Calculated properties

- perovskite ScCeO3, (100) face: DFT-r2SCAN r2SCAN Ead(OH) -2.18 eV, r2SCAN Ead(OOH) 1.00 eV, r2SCAN adsorption energy difference (OH minus OOH) -3.186 eV